r2SCAN meta-GGA predicts that MoRu2 (C2/m) has a width of hyperbolic range of 0.00 eV and a mean interband ε2 from 800 to 2500 nm of 75.
r2SCAN meta-GGA gives Ca2IrZn (Amm2) a width of hyperbolic range of 0.00 eV and a mean interband ε2 from 800 to 2500 nm of 23.